With HSE06 ΔSCF on r²SCAN+rVV10 geometries, we obtain for a Cl atom (in Cl3HOW; bonded to W; one of 2 alike) of the adsorbed product of the step O-WCl4* + H2O → O-WCl3(OH)* + HCl (earlier: WCl5 binds at O-H and loses Cl as HCl) on α-cristobalite SiO2(101) with 4.9 single silanols per nm² (coverage 0.61 per nm²) (remark: not checked against measurements; the product may have lower forms) a Cl 2p3/2 core-level shift with respect to H-bound Cl in gaseous HCl of -2.51 eV.